DFT results

We ran DFT (PBEsol) on hexagonal Hf1 Ni3 (space group P6$_{3}$/mmc, No. 194) and found that its density of states within about 0.2 eV of the Fermi energy is 0.251 states/eV per atom.

When the (110) surface of TiVC2 (space group P4/mmm) (4.2 Å film) is calculated with DFT (PBE), the density of states within about 0.2 eV of the Fermi energy is 0.432 states/eV per atom.

When the (001) surface of monoclinic Al4 Ni3 (space group C2/m, No. 12) (13.7 Å thick film) is calculated with WC, the density of states within about 0.2 eV of the Fermi energy is 0.546 states/eV per atom.

When a (001) film of NbC (about 11 Å thick, with Mo for the outermost Nb) is calculated with DFT (PBEsol), the density of states within about 0.2 eV of the Fermi energy is 0.520 states/eV per atom.

We ran PBEsol+D3(BJ) on the (100) surface of monoclinic Ag1 Al1 (space group P2/m, No. 10) (8.6 Å thick film) and found that its density of states within about 0.2 eV of the Fermi energy is 0.404 states/eV per atom.

We ran r2SCAN meta-GGA on a slab cut parallel to the (100) plane of Sb2 Th1 (approximately 9 Å thick, with Bi on the outermost Sb sites) (remark: doubtful) and found that its density of states within about 0.2 eV of the Fermi energy is 0.647 states/eV per atom.

When the (100) surface of B27 TiSi (13.1 Å thick film) is calculated with r2SCAN meta-GGA, the density of states within about 0.2 eV of the Fermi energy is 0.481 states/eV per atom.

When the (110) surface of orthorhombic Co1 Sc1 Sn1 (space group Fmmm, No. 69) (9.1 Å thick film) is calculated with DFT (PBEsol), the density of states within about 0.2 eV of the Fermi energy is 0.819 states/eV per atom.

When Ta2NbGe3Si3 (space group C2) is calculated with DFT (PBE), the density of states within about 0.2 eV of the Fermi energy is 0.364 states/eV per atom.

We ran DFT (PBEsol) on the (110) surface of CoNiSi4 (space group C2/m) (10.8 Å film) and found that its density of states within about 0.2 eV of the Fermi energy is 0.418 states/eV per atom.

When a slab cut parallel to the (001) plane of In (approximately 14 Å thick, with Sn on the outermost In sites) is calculated with DFT (PBE), the density of states within about 0.2 eV of the Fermi energy is 0.546 states/eV per atom.

We ran r2SCAN+D3(BJ) on the (010) surface of orthorhombic Ge2 Si2 W1 Zr1 (space group Amm2, No. 38) (4.8 Å thick film) and found that its density of states within about 0.2 eV of the Fermi energy is 0.619 states/eV per atom.

When hexagonal C1 Si1 (space group P6$_{3}$/mmc, No. 194) is calculated with DFT-LDA, the density of states within about 0.2 eV of the Fermi energy is 0.119 states/eV per atom.

When hexagonal N2 Nb1 Ta1 (space group P$\bar{6}$m2, No. 187) is calculated with DFT-LDA, the density of states within about 0.2 eV of the Fermi energy is 0.084 states/eV per atom, the Hill-averaged shear modulus G$_{H}$ is 248.2 GPa, the modulus of elasticity (Hill average) is 607.5 GPa, the c$_{11}$ is 656.8 GPa, the c$_{12}$ is 234.7 GPa and the c$_{13}$ is 166.2 GPa.

We ran DFT (PBEsol) on monoclinic Co1 Fe3 Ni2 (space group C2/m, No. 12) and found that its density of states within about 0.2 eV of the Fermi energy is 0.896 states/eV per atom, its near-E$_{F}$ spin polarization is -61.13 % and its maximum local spin moment is 2.609 μ_B.

When the (010) surface of orthorhombic Si6 V1 W2 (space group Immm, No. 71) (7.8 Å thick film) is calculated with DFT (PBE), the density of states within about 0.2 eV of the Fermi energy is 0.736 states/eV per atom.